First-principles data

Task: estimate the HSE06 hybrid DFT result for MgZrRh (P4/nmm) (remark: doubtful: it includes the strain energy of another functional's geometry).
Answer: energy of formation -0.7 eV per atom

Task: estimate the r2SCAN meta-GGA result for Ag substituting for Cu (11-fold site) in MgYSc2Cu4 (R-3m) (1 in 16).
Answer: lattice constant a 4.567 Å, lattice constant c 23.66 Å, mean distance from the doped site to its 11 nearest neighbours 3.053 Å and change in volume per atom 1.106 %

Task: estimate the r2SCAN meta-GGA result for Ba2AuO2Cl (R-3m).
Answer: volume 26 Å³ per atom

Q: What does r2SCAN meta-GGA give for neutral V_Ag (next to 6 Ag and 6 Al) in Ag5Al7 (P2/m) (calculated in a cell of 24 atoms)?
A: The mean outward shift of the defect site's first shell of neighbours is -0.054 Å and the largest shift of a host atom is 0.137 Å.

Q: What does MACE-MPA-0 (machine-learned potential) give for neutral V_O (site 2 of 3) in Sn3GeO8 (C222) (supercell size: 36 atoms, reference: pure elements)?
A: The defect formation energy is 3.9 eV.

Task: estimate the r2SCAN meta-GGA result for CaY2Te3 (Immm).
Answer: energy of formation -1.6 eV per atom

Task: estimate the HISS result for the (11-20) surface plane of SrCuGe (P6_3/mmc) (6.2-Å-thick slab).
Answer: density of states within about 0.2 eV of the Fermi level 0.314 states/eV per atom

Task: estimate the GAM result for Fe4Pd5 (I4/mmm).
Answer: density of states within about 0.2 eV of the Fermi level 0.983 states/eV per atom, spin polarisation near the Fermi level -71.63 % and largest spin moment on one atom 3.086 μB

Task: estimate the DFT-LDA result for Al_Si (site 3 of 6) in GeSi3C (R3m) (1 of 18 replaced) (remark: doubtful: it includes the strain energy of another functional's geometry).
Answer: substitution energy 1.1 eV

Q: What does TASK give for a neutral Hf vacancy in Hf2Ti2C3N (R-3m) (32-atom cell)?
A: The density of states within about 0.4 eV of the Fermi level is 0.213 states/eV per atom.

Task: estimate the DFT (PBEsol) result for the (010) surface of K2CdO2 (Pbcn) (12.3 Å film).
Answer: ionization potential 3.5 eV

Q: What does HSE06 hybrid DFT give for the (100) surface plane of Rb4OBr2 (I4/mmm) (10.8-Å-thick slab)?
A: The calculated smallest direct gap is 1.785 eV.

Task: estimate the DFT (PBEsol) result for the (110) surface of SrAuBi (F-43m) (5.0 Å film).
Answer: mean distance to the nearest neighbour 2.916 Å, distance between the film's outermost nuclei 2.782 Å and shortest distance between two atoms 2.915 Å

Q: What does DFT (PBEsol) give for neutral V_Hf (site 2 of 2) in Hf4ZnGaN2 (P-6m2) (supercell size: 32 atoms, reference: pure elements)?
A: The defect formation energy is 3.5 eV.

Task: estimate the N12 result for AgBiOSe (P4/nmm) (remark: doubtful).
Answer: hole mass (harmonic mean over directions) 0.454 m_e

Q: What does r2SCAN meta-GGA give for Ta3S5 (P1)?
A: The lattice constant a is 5.794 Å, the lattice constant b is 7.133 Å and the lattice constant c is 7.892 Å.

Q: What does rMS-RPBEl give for a (110)-oriented film of LiNi2Si (around 10 Å in thickness)?
A: The work function is 3.9 eV.

Q: What does r2SCAN meta-GGA give for Au4Sn3 (I-43d)?
A: The density of states within about 0.4 eV of the Fermi level is 0.346 states/eV per atom.

Q: What does M11 give for SnGe3O8 (C2/m)?
A: The calculated widest gap near the Fermi level is 9.517 eV and the calculated gap between filled and empty levels is 9.517 eV.

Task: estimate the SCAN+rVV10 result for the (110) surface plane of CuSnSbSe3 (P2_1/m) (10.7-Å-thick slab).
Answer: ionization potential 4.8 eV

Q: What does DFT-LDA give for the (110) surface plane of titanium monoselenide (Pnma) (7.5-Å-thick slab) (remark: doubtful: it includes the strain energy of another functional's geometry)?
A: The surface energy is 1.5 J/m².

Task: estimate the PBEsol+DMFT result for FeCo8S8 (Fm-3m).
Answer: largest lasting moment of a d shell in the paramagnet 0.151 μB and largest instantaneous moment of a d shell 1.611 μB

Q: What does DFT (PBEsol) give for Hf2Pt2AlBi (I-42d)?
A: The mean electron mass is 0.62 electron masses.

Task: estimate the HSE06 hybrid DFT result for Sn_Al in YAu2Al3 (P6/mmm) (1 of 18 replaced).
Answer: density of states within about 0.4 eV of the Fermi level 0.251 states/eV per atom